{"formula": "AlCl₃ on the fully Si–H terminated 4H-SiC(0001) surface", "case": "undissociated, 1.02 molecules/nm²", "xc": "rev-vdW-DF2//r2SCAN+rVV10", "remark": "not checked against measurements", "binding energy relative to ½ Al₂Cl₆ (negative = more stable than ½ Al₂Cl₆) [eV]": 0.20}
{"formula": "adsorbed Si atom on the Pd(100) surface", "case": "most favorable site, 1.6 Si atoms nm⁻²", "xc": "BEEF-vdW on rescaled rev-vdW-DF2 geometries", "remark": "the same calculation in rev-vdW-DF2 missed its lab check on pure metals", "adsorption energy (Si taken from solid Si, negative if exothermic) [eV]": -2.01}